MgBe$_2$(PO$_4$)$_2$ (R3), (3$\bar{1}$$\bar{2}$1) slab | r2SCAN meta-GGA | surface energy per unit area 1.00 J/m²